crystal  symmetry  system  method  remark  result
rhombohedral Li2MgMn3O8  R-3m  Fe on the Mn site, sublattice concentration 1/6  DFT (PBE)  -  lattice constant a 5.756 Å; lattice constant c 14.69 Å; mean distance from the doped site to its 6 nearest neighbours 1.911 Å; change in volume per atom -0.468 %
trigonal In2GaTe4  P3m1  -  MACE-MPA-0 (machine-learned potential)  doubtful: it includes the strain energy of another functional's geometry  formation energy -0.30 eV per atom
tetragonal ordered CsBr0.5I0.5  P4/mmm  -  DFT (r2SCAN)  doubtful  hole mass (harmonic mean over directions) 1.259 m_e
Fe7WNi2  Amm2  -  PET-OMat-S (machine-learned potential)  -  bulk modulus 171 GPa
orthorhombic Ge2SnSiO8  Pmmm  -  DFT (r2SCAN)  doubtful: it includes the strain energy of another functional's geometry  formation energy -2.04 eV per atom
rhombohedral ordered Sc0.5Ga0.5N  R-3m  neutral interstitial O, simulation box of 28 atoms  DFT (PBE)  -  largest shift of a host atom 0.572 Å
Zr2Te3Se  -  sheet  DFT (PBEsol)  -  mean distance to the nearest neighbour 2.772 Å; height between the outermost atoms 3.671 Å; lattice constant a 3.836 Å; lattice constant b 6.686 Å; mean distance from Se to its 3 nearest neighbours 2.658 Å; mean distance from Te to its 3 nearest neighbours 2.889 Å
monoclinic Si8Ge7C  Pm  -  DFT (PBE)  -  formation energy 0.15 eV per atom
tetragonal Na6AsPS8  P-4  neutral As-on-S antisite defect (next to 1 P), 32-site supercell, all Δμ = 0 relative to the elemental phases  PET-OMat-S (machine-learned potential)  -  formation energy 2.29 eV
orthorhombic TiGeSi(100) surface  Fdd2  3.7-Å-thick slab  PW91  -  work function 4.00 eV
orthorhombic Fe2PtCo  Pmmm  -  PET-OMat-S (machine-learned potential)  -  volume 12.7 Å³ per atom
monoclinic ordered Sn0.5Si0.5O2  P2  -  DFT (PBE)  doubtful  hole mass (harmonic mean over directions) 5.411 m_e